Within HSE06 ΔSCF on r2SCAN+rVV10 geometries, a surface Ga atom (bonded to 3 As, and to O of the adsorbate; 2.6 Å below the adsorbate-free surface's top heavy atom) beside intact adsorbed O2 on clean (110) surface of In0.5Ga0.5As (0.69 nm⁻² coverage) (remark: its lab check passed, but had no case like this; the alloy is an ordered stand-in; a bond of the surface opens) is found to have a Ga 2p3/2 CLS relative to the substrate component of 0.13 eV. A surface Ga atom (bonded to 3 N, and to N of the adsorbate; level with the adsorbate-free surface's top heavy atom; Ga-N 1.86 to 2.00 Å, Ga-adsorbate N 2.15 Å) beside the adsorbed product of the step NH3 → NH2* + H* (NH3 dissociates at a bond to H) on clean (10-10) surface of GaN (1.01 nm⁻² coverage) was studied in PBEsol ΔSCF on r2SCAN+rVV10 geometries (remark: its lab check passed, but had no case like this; the product may have lower forms), where its Ga 2p3/2 CLS relative to the substrate component equals 0.30 eV. A Ga atom (in C4H10Ga; bonded to 2 C, and to 2 O of the surface) of reacted GaEt3 (split into C4H10Ga (on O) and C2H5 (on Ga)) on clean (010) surface of β-Ga2O3 (0.73 nm⁻² coverage) was studied in HSE06 ΔSCF on r2SCAN+rVV10 geometries (remark: its lab check passed, but had no case like this; the surface is metastable, as it has a lower form; other products may be lower), where its Ga 2p3/2 CLS relative to the substrate component equals -0.31 eV. Within r2SCAN ΔSCF on r2SCAN+rVV10 geometries, a surface Ga atom (bonded to 3 As, and to N of the adsorbate; 0.1 Å below the adsorbate-free surface's top heavy atom) beside the adsorbed product of the step NH3 → NH2* + H* (NH3 dissociates at a bond to H) on clean (110) surface of GaAs (0.74 nm⁻² coverage) (remark: its lab check passed, but had no case like this; the product may have lower forms) is found to have a Ga 2p3/2 CLS relative to the substrate component of -0.29 eV, a Ga 2p3/2 core-level shift excluding final-state screening, relative to the same line of the substrate of -0.71 eV and a final-state term of ΔEB(Ga 2p3/2) relative to the substrate peak of 0.42 eV.